Simulation summary

Formula & Case & Functional & Remark & Result \\
\hline
H out-diffusion at the Mo(100) surface & from the most stable absorbed state of H at depth 2.15–4.3 Å to that at depth ≤ 2.15 Å, at 1.3 atoms/nm², tunneling ignored & RPBE + harmonic transition-state theory on rescaled rev-vdW-DF2 geometries and vibrations & the same calculation in rev-vdW-DF2 missed its lab check & rate constant at 200 °C expressed as log₁₀(k/s⁻¹) 9.6; rate constant at 300 °C expressed as log₁₀(k/s⁻¹) 10.2; rate constant at 400 °C expressed as log₁₀(k/s⁻¹) 10.7 \\
interstitial H near the GeO$_{2}$/Ge(111) interface & 5.8 Å into the amorphous GeO2 from interface 1, bonded to 1 O at charge +1, bonded to 1 O at charge -1, Fermi level at the VBM of Ge, against H2 molecules & HISS & one site in one model; the H stays a proton, with its electrons on the stack's own atoms; not checked against measurements & defect formation energy in charge state 0 1.27 eV \\
H-covered Si(111) & reaction GeH3SiH3(g) + H* → SiH3* + GeH4(g) (exchange with a surface group; the molecule's Si atom gives one of its own H atoms to the leaving group, and takes the surface's) at a surface Si atom, 1.15 nm² cell & r2SCAN+rVV10 & - & Si–Si separation in the transition state (bond formed in the reaction) 3.54 Å; saddle-point distance R(Si···H) of the bond formed in the reaction 2.19 Å; saddle-point distance R(H···Ge) of the bond formed in the reaction 1.71 Å; TS bond length of the scissile Si-Ge bond 2.82 Å; transition-state Si-H bond length, shorter of the two bonds broken 1.52 Å; transition-state Si-H bond length, longer of the two bonds broken 1.65 Å \\
bare (11$\bar{2}$0)-oriented 4H-SiC & etch step Br2(g) → Br (on 1 C and 1 Si) + Br (on 1 Si) (Br2 breaking its Br-Br bond), surface area of 1.07 nm² per cell & RPBE//r2SCAN+rVV10 & not checked against measurements & energy barrier from the adsorbed state 0.02 eV; energy of the TS referenced to the separated reactants -0.68 eV; reverse barrier 0.49 eV \\